Calculated properties

When Ta10Ge7 [P-31m] is calculated with PET-MAD-S 1.6 (machine-learned potential), the formation energy is -0.35 eV per atom.
When Ti3V2N4 [C2/m] is calculated with r2SCAN+D3(BJ)-ATM, the formation energy is -1.67 eV per atom.
When Mg2CoRhSi [Pmc2_1] is calculated with hybrid DFT (HSE06) (remark: doubtful: it includes the strain energy of another functional's geometry), the formation energy is -0.40 eV per atom.
When Mg2Au3Ag3Hg [Cm] is calculated with DFT (r2SCAN), the formation energy is -0.25 eV per atom.
We ran hybrid DFT (HSE06) on GeSe [Imm2] and found that its formation energy is -0.15 eV per atom. Experiment gives GeSe (Pnma) a formation enthalpy of -50.3 kJ/mol (298.15 K, fluorine combustion calorimetry).
We ran DFT (LDA) on TiNi2Al5 [I4/mmm] (remark: doubtful: it includes the strain energy of another functional's geometry) and found that its formation energy is -0.58 eV per atom.
We ran DFT-PBEsol on YAuSi [P-6m2] (remark: doubtful: it relaxed to a cell whose proportions differ from the given one's by over 8%) and found that its formation energy is -0.90 eV per atom.
We ran MACE-MPA-0 (machine-learned potential) on Ti2FeIr2PdZnGa [I2_12_12_1] and found that its formation energy is -0.60 eV per atom.
We ran hybrid DFT (HSE06) on Ca4In2Ga2P3N [I4mm] (remark: doubtful: it includes the strain energy of another functional's geometry) and found that its formation energy is -0.69 eV per atom.
When SrMg2InGe [I4mm] is calculated with PET-OMat-S (machine-learned potential), the formation energy is -0.39 eV per atom.
We ran MACE-MPA-0 (machine-learned potential) on Nb5Te4 [I4/m] and found that its formation energy is -0.40 eV per atom.
When Pt2Au2Cu3 [P-1] is calculated with DFT-PBEsol (remark: doubtful: it relaxed to a cell whose proportions differ from the given one's by over 8%), the formation energy is -0.05 eV per atom.
We ran DFT (r2SCAN) on TlF3 [Pnma] and found that its formation energy is -2.01 eV per atom. Experiment gives it a formation enthalpy of -573 kJ/mol (orthorhombic).
We ran hybrid DFT (HSE06) on FeMn2CoNi8 [P-31m] and found that its formation energy is -0.09 eV per atom.
We ran DFT (r2SCAN) on AgAu4In [C2] and found that its formation energy is -0.12 eV per atom.
When Ag2In2SeTe3 [C2] is calculated with PBEsol+D3 (remark: doubtful: it includes the strain energy of another functional's geometry), the formation energy is -0.14 eV per atom.
When ordered YSc2In0.5Ga0.5C [I4/mmm] is calculated with hybrid DFT (HSE06), the formation energy is -0.75 eV per atom.
We ran DFT (r2SCAN) on Ti3RuPd4 [P4/mmm] and found that its formation energy is -0.68 eV per atom.
We ran DFT (r2SCAN) on ordered CdS0.6Se0.4 [Immm] and found that its formation energy is -0.68 eV per atom.
We ran SG4 on SrAu2SiTe3Se [P1] and found that its formation energy is -0.45 eV per atom.
We ran DFT-PBEsol on LaPt4Zn2Al [R-3m] and found that its formation energy is -0.80 eV per atom.
We ran DFT (LDA) on CaSb2F12 [P-1] and found that its formation energy is -2.71 eV per atom.
When Hf3TaSiGe [Aem2] is calculated with DFT (r2SCAN), the formation energy is -0.69 eV per atom.
When Ga2AlB2P5 [Cm] is calculated with DFT-PBEsol, the formation energy is -0.30 eV per atom.